Simulation summary

DFT-r2SCAN predicts that BeGeN2 (Pmc21) has a crystallographic density Dx of 4.96 g/cm^3, an E_compound − E_competing phases of -163 meV per atom and an atomization energy per atom of 5.08 eV/atom.

DFT-r2SCAN gives AuLi₂ (Fm-3m, no. 225) a crystallographic density Dx of 6.15 g/cm^3, an atomization energy per atom of 2.50 eV/atom and a density of states at the Fermi level of 0.53 per eV per atom.

DFT-r2SCAN gives Cd₂SiS₄ (I-42m, no. 121) a crystallographic density Dx of 3.65 g/cm^3, an E_compound − E_competing phases of -1 meV per atom and an atomization energy per atom of 3.46 eV/atom.

DFT-PBEsol gives Tl₃BaGe (I4mm, no. 107) a crystallographic density Dx of 9.15 g/cm^3 and a density of states at the Fermi level of 0.34 per eV per atom.

DFT-r2SCAN gives AlIrMgLi (F-43m, no. 216) a crystallographic density Dx of 7.20 g/cm^3, an atomization energy per atom of 4.09 eV/atom and a density of states at the Fermi level of 0.31 per eV per atom.

DFT-r2SCAN gives YbMg2 (Fd-3m) a crystallographic density Dx of 4.58 g/cm^3, an E_compound − E_competing phases of -45 meV per atom, an atomization energy per atom of 1.94 eV/atom and a density of states at the Fermi level of 0.92 per eV per atom.

DFT-r2SCAN predicts that La₂CBr (P-3m1, no. 164) has a crystallographic density Dx of 6.13 g/cm^3, an E_compound − E_competing phases of 23 meV per atom, an atomization energy per atom of 5.28 eV/atom and a density of states at the Fermi level of 0.31 per eV per atom.

rev-vdW-DF2 predicts that IrI3F2 (P2/m) (no spin) has a crystallographic density Dx of 6.71 g/cm^3 and a density of states at the Fermi level of 0.028 per eV per atom.

As measured, LiCl (Fm-3m) has a cohesive energy of 689.66 kJ/mol (298.15 K, atomisation enthalpy at 298 K). As measured, LiCl (phase not stated) has a density of 2.1244 g/cm³ (100 K). DFT-r2SCAN predicts that lithium chloride (LiCl) (P6₃/mmc, no. 194) has a crystallographic density Dx of 2.11 g/cm^3, an E_compound − E_competing phases of 17 meV per atom and an atomization energy per atom of 3.49 eV/atom.

DFT-PBEsol predicts that BiTlPd₂Rb₂ (Pm, no. 6) has a crystallographic density Dx of 6.93 g/cm^3 and a density of states at the Fermi level of 0.26 per eV per atom.

DFT-r2SCAN gives Mg₂Na₂RbSb₄ (P4/nmm, no. 129) a crystallographic density Dx of 4.05 g/cm^3, an atomization energy per atom of 2.35 eV/atom and a density of states at the Fermi level of 0.364 per eV per atom.

Experiment gives ZrW2O8 (P213) a density of 5.072 g/cm³. DFT-r2SCAN gives ZrW2O8 (P-3m1) a crystallographic density Dx of 5.29 g/cm^3, an E_compound − E_competing phases of 52 meV per atom and an atomization energy per atom of 6.68 eV/atom.

DFT-r2SCAN predicts that ThBe2H3 (P-3m1) has a crystallographic density Dx of 7.12 g/cm^3, an atomization energy per atom of 3.58 eV/atom and a density of states at the Fermi level of 0.29 per eV per atom.

Measurements on IrPS (pyrite type) find a density of 9.4 g/cm³ (298 K, X-ray density). DFT-r2SCAN predicts that IrPS (P2₁3, no. 198) has a crystallographic density Dx of 9.31 g/cm^3, an E_compound − E_competing phases of 14 meV per atom and an atomization energy per atom of 5.36 eV/atom.

r²SCAN+rVV10 predicts that SbPI₆ (R3, no. 146) has a crystallographic density Dx of 4.73 g/cm^3, an E_compound − E_competing phases of 22 meV per atom and an atomization energy per atom of 2.08 eV/atom.

DFT-r2SCAN predicts that BaNiPH (P4/mmm) has a crystallographic density Dx of 5.08 g/cm^3, an E_compound − E_competing phases of 45 meV per atom, an atomization energy per atom of 3.86 eV/atom and a density of states at the Fermi level of 0.47 per eV per atom.

DFT-PBEsol predicts that CaTe₃ (P4/mmm, no. 123) has a crystallographic density Dx of 5.56 g/cm^3 and a density of states at the Fermi level of 0.30 per eV per atom.

DFT-r2SCAN gives tellurium disulfide (TeS₂) (C2, no. 5) a crystallographic density Dx of 3.60 g/cm^3, an E_compound − E_competing phases of 59 meV per atom and an atomization energy per atom of 2.67 eV/atom.

DFT-PBE gives Cu₂NaSi (R-3m, no. 166) a crystallographic density Dx of 3.89 g/cm^3, an E_compound − E_competing phases of 0 meV per atom, an atomization energy per atom of 3.22 eV/atom and a density of states at the Fermi level of 0.33 per eV per atom.

r²SCAN+rVV10 predicts that NbCaOCl₅ (P1, no. 1) has a crystallographic density Dx of 2.83 g/cm^3, an E_compound − E_competing phases of 78 meV per atom and an atomization energy per atom of 4.51 eV/atom.

DFT-r2SCAN gives Ba₂RbGe₂Cl (Cmmm, no. 65) a crystallographic density Dx of 4.24 g/cm^3, an atomization energy per atom of 3.50 eV/atom and a density of states at the Fermi level of 0.098 per eV per atom.

DFT-r2SCAN predicts that GaTa₄C₃ (R-3m, no. 166) has a crystallographic density Dx of 13.47 g/cm^3, an E_compound − E_competing phases of 49 meV per atom, an atomization energy per atom of 7.79 eV/atom and a density of states at the Fermi level of 0.38 per eV per atom.

r²SCAN+rVV10 predicts that Li₂CsCl₃ (Cmcm, no. 63) has a crystallographic density Dx of 2.73 g/cm^3, an E_compound − E_competing phases of 18 meV per atom and an atomization energy per atom of 3.51 eV/atom.

DFT-r2SCAN gives ordered Li₂Ge₀.₅Si₀.₅ (R3m, no. 160) a crystallographic density Dx of 2.09 g/cm^3, an E_compound − E_competing phases of 35 meV per atom, an atomization energy per atom of 2.77 eV/atom and a density of states at the Fermi level of 0.17 per eV per atom.